Simulation summary

compound	symmetry	system	method	remark	result
K3InNb2O8 (potassium indium niobium oxide)	P-3m1, trigonal	-	r²SCAN+D3(BJ)-ATM	-	lowest optical phonon at the zone centre (negative if imaginary) 10.11 cm⁻¹; mean electronic relative permittivity 3.142; long-wavelength refractive index (mean over directions) 1.773
Mn-Ag compound MnAg2	P4/nmm, tetragonal	-	SevenNet-l3i5 (machine-learned potential)	not the ground state	lowest optical phonon at the zone centre (negative if imaginary) 53.49 cm⁻¹
disodium disulfide	Cmce, orthorhombic	-	DFT (PBEsol)	-	lowest optical phonon at the zone centre (negative if imaginary) 64.62 cm⁻¹; mean electronic relative permittivity 4.060; long-wavelength refractive index (mean over directions) 2.015
Zr-V-Al compound ZrVAl2	I4/mmm, tetragonal	-	PET-MAD-S 1.6 (machine-learned potential)	-	lowest optical phonon at the zone centre (negative if imaginary) 49.65 cm⁻¹
SnF4	I-43m	-	PET-OMat-S+D3(BJ) (machine-learned potential)	-	lowest optical phonon at the zone centre (negative if imaginary) 66.52 cm⁻¹
Mg-Y-Au-Ga compound MgYAuGa	F-43m, cubic	-	PET-OMat-S (machine-learned potential)	-	lowest optical phonon at the zone centre (negative if imaginary) 76.06 cm⁻¹
HfS2	Pbca	-	PET-MAD-S 1.6 (machine-learned potential)	-	lowest optical phonon at the zone centre (negative if imaginary) 57.31 cm⁻¹
Ge6Si3Sn	Cm, monoclinic	+2.25% [010]/[100] shear strain	DFT (PBEsol)	-	lowest optical phonon at the zone centre (negative if imaginary) 62.16 cm⁻¹
ZrMoN (zirconium molybdenum nitride)	P4/nmm, tetragonal	-	hybrid DFT (HSE06)	-	lowest optical phonon at the zone centre (negative if imaginary) 141.6 cm⁻¹
NiZnTe (nickel zinc telluride)	P4/nmm, tetragonal	-	hybrid DFT (HSE06)	-	lowest optical phonon at the zone centre (negative if imaginary) 32.01 cm⁻¹
S5Te3Ti4	P3m1, trigonal	ε_[11-20] = +1.2%, uniaxial	rVV10	-	lowest optical phonon at the zone centre (negative if imaginary) 14.11 cm⁻¹
RhCuGa2	I-4m2	-	hybrid DFT (HSE06)	-	lowest optical phonon at the zone centre (negative if imaginary) 87.58 cm⁻¹
PrIrPt	Imma	-	SevenNet-l3i5 (machine-learned potential)	-	lowest optical phonon at the zone centre (negative if imaginary) 51.29 cm⁻¹
AlIn2PSb2	Cm, monoclinic	-	DFT (r2SCAN)	-	lowest optical phonon at the zone centre (negative if imaginary) 51.64 cm⁻¹
CV2	P-3m1, trigonal	+2.4% strain along the [11-20] axis, no transverse cell relaxation	PET-MAD-S 1.6 (machine-learned potential)	-	lowest optical phonon at the zone centre (negative if imaginary) 208.9 cm⁻¹
Rh5Au	P4/mmm	-	hybrid DFT (HSE06)	-	lowest optical phonon at the zone centre (negative if imaginary) 73.86 cm⁻¹